| compound | space group | system | theory | remark | result |
|---|---|---|---|---|---|
| AlRh4Y2Ge3 | No. 115 | Au on the Rh site (Au_{Rh}) (site 1 of 3), 12.5% Au | HSE06 | - | D(E) averaged from about 0.4 eV below to about 0.4 eV above E_F 0.474 states/eV per atom |
| Ru2B3 | P63/mmc | - | LDA | - | D(E) averaged from about 0.4 eV below to about 0.4 eV above E_F 0.215 states/eV per atom |
| Nb4SrLi3O12 | No. 204 | neutral Sr on the Li site (Sr_{Li}), 40-atom cell | PBEsol | - | D(E) averaged from about 0.4 eV below to about 0.4 eV above E_F 0.175 states/eV per atom |
| BiMn2Te | No. 187 | neutral H interstitial defect (H_{i}), 32-atom cell | PBEsol | - | D(E) averaged from about 0.4 eV below to about 0.4 eV above E_F 0.782 states/eV per atom; near-E_F spin polarization -44.70 %; total spin magnetic moment of the cell 54.54 μ_B; maximum local spin moment 3.487 μ_B |
| Zr2Be17 | No. 166 | Ti on the Zr site (Ti_{Zr}), 1 in 4 | vdW-DF3-opt1 | - | D(E) averaged from about 0.4 eV below to about 0.4 eV above E_F 0.174 states/eV per atom |
| GaMoO4 | No. 109 | neutral Ga on the Mo site (Ga_{Mo}), 36-atom cell | PBEsol | doubtful: the moment doesn't fit the electron count, so bands are partly filled on this k-mesh | D(E) averaged from about 0.4 eV below to about 0.4 eV above E_F 0.312 states/eV per atom; near-E_F spin polarization 19.38 %; total spin magnetic moment of the cell 1.552 μ_B; maximum local spin moment 0.355 μ_B |
| Sc4Hf4Co3IrCu4 | P-43m | - | PBEsol | - | D(E) averaged from about 0.4 eV below to about 0.4 eV above E_F 0.758 states/eV per atom; formation energy referenced to the F-43m phases of ScHfIrCu and ScHfCoCu 1.211 meV per atom |
| TaHfC2 | No. 166 | vanadium on the Ta site, 1 in 7 | r²SCAN | - | D(E) averaged from about 0.4 eV below to about 0.4 eV above E_F 0.293 states/eV per atom |
| RhIr3Sr2 | No. 166 | - | r²SCAN | - | D(E) averaged from about 0.4 eV below to about 0.4 eV above E_F 0.898 states/eV per atom |
| BaCa4Pd5 | P4/mmm | - | BEEF-vdW | - | D(E) averaged from about 0.4 eV below to about 0.4 eV above E_F 0.368 states/eV per atom |
| Sc4PdIn3 | P4/mmm | W substituting for Sc (12-fold site), 25% W | MGGAC | - | D(E) averaged from about 0.4 eV below to about 0.4 eV above E_F 0.893 states/eV per atom |
| Nb2C | No. 164 | Y on the Nb site (Y_{Nb}), 1 in 18 | r2SCAN-L | - | D(E) averaged from about 0.4 eV below to about 0.4 eV above E_F 0.534 states/eV per atom |
| Zn6Au6Ca | No. 191 | neutral Au on the Zn site (Au_{Zn}), 39-atom cell | HSE06 | - | D(E) averaged from about 0.4 eV below to about 0.4 eV above E_F 0.286 states/eV per atom |
| γ-MoC | P-6m2 | Rh substituting for Mo, 1 in 18 | HSE06 | - | D(E) averaged from about 0.4 eV below to about 0.4 eV above E_F 0.158 states/eV per atom |
| Bi8Pt7AlYb8 | No. 115 | far pair | r²SCAN | doubtful: two programs disagree under PBEsol | D(E) averaged from about 0.4 eV below to about 0.4 eV above E_F 5.391 states/eV per atom |
| ZnZrSc4 | No. 123 | - | HSE06 | - | D(E) averaged from about 0.4 eV below to about 0.4 eV above E_F 0.822 states/eV per atom |
| Bi6CaSr | No. 123 | Ge on the Bi site (Ge_{Bi}) (next to 8 Bi and 4 Sr), 1 in 24 | HISS | doubtful | D(E) averaged from about 0.4 eV below to about 0.4 eV above E_F 0.426 states/eV per atom |
| InCuCoSb | No. 31 | - | vdW-DF3-opt2 | - | D(E) averaged from about 0.4 eV below to about 0.4 eV above E_F 0.553 states/eV per atom |
| rutile-type IrO2 | - | Ca on the Ir site (Ca_{Ir}), 1 in 8 | HISS+SOC | - | D(E) averaged from about 0.4 eV below to about 0.4 eV above E_F 0.235 states/eV per atom |
| NbTa4Hf3C8 | No. 10 | B on the C site (B_{C}) (next to 3 Hf, 1 Nb and 2 Ta), 1 in 16 | BEEF-vdW | - | D(E) averaged from about 0.4 eV below to about 0.4 eV above E_F 0.270 states/eV per atom |
| Ba2WInO6 | Fm-3m | neutral H interstitial, 30-atom cell | r2SCAN+D3(BJ)-ATM | - | D(E) averaged from about 0.4 eV below to about 0.4 eV above E_F 0.506 states/eV per atom |
| TaWS4 | R3m | - | HSE06+D3(BJ) | - | D(E) averaged from about 0.4 eV below to about 0.4 eV above E_F 0.289 states/eV per atom |
| FeLaO3 | No. 74 | S on the O site (S_{O}) (5-fold site), 16.7% S | mBEEF | doubtful: the average over energy may be far from the value at the Fermi level itself, and can even change the other way | D(E) averaged from about 0.4 eV below to about 0.4 eV above E_F 0.200 states/eV per atom; near-E_F spin polarization -60.77 % |
| GaZn3Au4Ca2 | No. 21 | - | HSE06 | - | D(E) averaged from about 0.4 eV below to about 0.4 eV above E_F 0.345 states/eV per atom |